Simulation summary

| Crystal | Case | Theory | Remark | O K-edge XANES onset energy at σ = 0.25 Mb [eV] | O K-edge XAS centroid (528–548 eV) [eV] | Energy of the 1st of 3 peaks in the oxygen K-edge X-ray absorption spectrum [eV] | Energy of the 2nd of 3 maxima in the oxygen K-edge X-ray absorption spectrum [eV] | Energy of the 3rd of 3 peaks in the O K-edge XAS spectrum [eV] |
|---|---|---|---|---|---|---|---|---|
| melt-quenched amorphous InGaZnO₄ (quench rate 3 K/ps) | O atom (neighbours Ga at 1.90 Å (which has 4 O), In at 2.18 Å (5 O), In at 2.27 Å (6 O), In at 2.27 Å (5 O)), defect-free, quenched sample 3, 1 eV broadening, energy scale calibrated to ZnO's measured peak | r2SCAN with half a core hole | such values missed their lab check; a learned potential made the glass | 532.11 | 538.69 | 534.6 | 538.6 | 547.3 |